First-principles data

We ran r²SCAN on interstitial H paired with interstitial O in hexagonal Ru (elemental ruthenium) (P63/mmc) (96-site cell, pair separation 4.86 Å, no common host neighbours, H with 6 and O with 4 Ru neighbours) (remark: not checked against measurements) and found that its E_bind (> 0 attractive, < 0 repulsive) is -0.012 eV.